DFT results

| formula | symmetry | system | theory | remark | result |
|---|---|---|---|---|---|
| ordered Bi₂S₂.₅Se₀.₅(010) slab | No. 12 | 4.0 Å thick film | HSE12s | - | ionization potential 6.11 eV |
| SnVTiS₆ | No. 146 | two-dimensional (2D) nanosheet, 1 monolayer | rev-vdW-DF2 | - | D(E) averaged from about 0.2 eV below to about 0.2 eV above E_F 0.304 states/eV per atom |
| Ca₈SrSb₆ | No. 148 | neutral Sb-site vacancy (VSb), 30-atom supercell, referenced to the pure elements | hybrid DFT (HSE06) | - | energy of formation 3.96 eV |
| ordered Zr₀.₅Ti₀.₅Se₁.₂₅S₀.₇₅ | No. 8 | - | r2SCAN+D3(BJ) | - | calculated E_gap 0.30 eV |
| Fe3Ir | P4/mmm | - | DFT (PBEsol) | - | D(E) averaged from about 0.4 eV below to about 0.4 eV above E_F 0.842 states/eV per atom; spin polarization near the Fermi level -4.47 %; maximum spin magnetic moment on a single atom 2.716 μB |
| TiVC2 | - | (11-20) film, about 7 Å thick (on the ordered crystal's own axes) | DFT (PBEsol) | - | lattice parameter a 5.161 Å; length of lattice vector b 9.646 Å; avg. NN distance r_NN 1.930 Å; height difference Δz between the highest and lowest atoms 6.071 Å |
| ordered La₂Cu₄As₂.₅P₀.₅ | No. 5 | - | PET-OMat-S (machine-learned potential) | - | transverse wave speed c_T in a polycrystalline solid 2.027 km/s; Debye temperature from elastic constants 252.4 K |
| ZrIrCoZn | F-43m | (110) surface, 8.7 Å film | DFT (r2SCAN) | - | electron work function 4.25 eV |
| Zr2IrPtSi2 | Pmn21 | neutral Zr-on-Ir antisite, 24-atom cell | DFT (r2SCAN) | - | max. displacement of host atoms 0.165 Å |
| NiVSrAs₂ | No. 119 | - | DFT (PBEsol) | - | D(E) averaged from about 0.4 eV below to about 0.4 eV above E_F 0.571 states/eV per atom; spin polarization near the Fermi level 38.22 %; maximum spin magnetic moment on a single atom 1.041 μB |
| BiMoTi₄ | No. 12 | - | DFT (r2SCAN) | - | calculated E_gap 0.00 eV |
| TaSe2 | P-6m2 | Ge substituting for Se (site 1 of 4), 1 in 24 | HSE06+D3(BJ) | - | substitutional energy 2.95 eV |
| FeIrCaGe₂(100) slab | No. 119 | 4.1 Å thick film | DFT (PBEsol) | - | net spin moment 0.49 μB per atom |
| NaCaCrH6 | F-43m | neutral Cr vacancy, 36-atom cell, from the pure elements | DFT (LDA) | doubtful: it includes the strain energy of another functional's geometry | energy of formation 1.20 eV |
| AlAuTa₂(100) slab | No. 139 | 9.7 Å thick film | vdW-DF3-opt1 | doubtful: it includes the strain energy of another functional's geometry | surface energy per unit area 2.43 J m⁻² |
| Al4PAsSb2 | P3m1 | (11-20) surface, 6.2 Å film | HISS | doubtful: it includes the strain energy of another functional's geometry | surface energy per unit area 0.69 J m⁻² |